Hf3Cu2Zn9 (Immm) by r²SCAN -> resistivity times mean free path along worst axis 21.8 ×10⁻¹⁶ Ω m²